First-principles data

We ran r2SCAN on hexagonal BaIr4Ga6 (space group #187) and found that its states at the Fermi level per eV per atom of its element (Ba 5d) is 0.32, its states at the Fermi level per eV per atom of its element (Ir 5d) is 0.45, its states at the Fermi level per eV per atom of its element (Ga 4s) is 0.051 and its states at the Fermi level per eV per atom of its element (Ga 4p) is 0.29.

We ran r2SCAN+rVV10 on monoclinic Rb2LaNpS4 (space group #10) and found that its nearest neighbours (Np–S) is 2.85 Å, its nearest neighbours (La–S) is 2.90 Å and its nearest neighbours (Rb–S) is 3.32 Å.

When cubic SrNiP (space group #198) is calculated with r2SCAN, the states at the Fermi level per eV per atom of its element (Sr 4d) is 0.19, the states at the Fermi level per eV per atom of its element (Ni 3d) is 0.40 and the states at the Fermi level per eV per atom of its element (P 3p) is 0.25.

When trigonal V10Si6C (space group #162) is calculated with r2SCAN, the elastic constant (C11) is 424 GPa, the elastic constant (C12) is 130 GPa, the elastic constant (C13) is 106 GPa, the elastic constant (C33) is 401 GPa, the elastic constant (C44) is 143 GPa and the elastic constant (C15) is 12.2 GPa.

When tin-119 Mössbauer spectra of cubic TiFeIrSn (space group #216) is calculated with r2SCAN, the isomer shift against CaSnO3 or SnO2 (Sn) is 1.12 mm/s, the quadrupole splitting (Sn) is -0.08 mm/s, the field gradient Vzz (Sn) is 0.95 ×10²¹ V/m² and the field gradient's asymmetry (Sn) is 0.00.

We ran r2SCAN on filled skutterudite LaCo4Sb12 and found that its field gradient Vzz (La) is 0.00 ×10²¹ V/m², its field gradient Vzz (Co) is 0.09 ×10²¹ V/m², its field gradient's asymmetry (Co) is 0.00, its quadrupole coupling size (Co) is 0.927 MHz, its highest NQR line (Co) is 0.199 MHz and its field gradient Vzz (Sb) is -13.9 ×10²¹ V/m².

When tetragonal Ir2AgB2 (space group #139) is calculated with r2SCAN, the states at Fermi level with spin-orbit coupling is 0.25 per eV per atom.

We ran r2SCAN on BaRh2SnP (space group I4mm) and found that its absorption of a small sphere in water (400 to 700 nm) is 17 μm²/μm³ and its absorption of a small sphere in water (700 to 1350 nm) is 6.7 μm²/μm³.

When Sc7Pd2TeSe (space group Imm2) is calculated with r2SCAN, the volume is 21.6 Å³ per atom.

We ran r2SCAN+rVV10 on tetragonal ZnSnSb2 (space group #115) and found that its mean Bader charge (Zn) is 0.32 e, its mean Bader charge (Sn) is 0.37 e and its mean Bader charge (Sb) is -0.34 e.

When monoclinic NiIr5 (space group #8) is calculated with r2SCAN, the shear modulus is 141 GPa, the Young's modulus is 370 GPa, the Poisson ratio is 0.32, the density is 20.5 g/cm³, the hydrostatic bulk modulus is 335 GPa and the universal anisotropy index is 0.48.

When orthorhombic Pt5Cu2Sn (space group #55) is calculated with r2SCAN, the mean Bader basin volume (Pt) is 17.1 Å³, the mean Bader basin volume (Cu) is 10.4 Å³ and the mean Bader basin volume (Sn) is 13.6 Å³.